Compound; Space group; Case; Method; Cell volume per atom [Å3/atom]
HfZr3C4; No. 221; -2% uniaxial strain along [111]; r2SCAN; 12.8
NiPd; No. 164; -1.5% uniaxial strain along [11-20]; PBE; 13.2